Ir1 Nb2 Pd1, (110) slab, approximately 8 Å thick, with V on the outermost Nb sites
functional: PBEsol
work function: 4.4 eV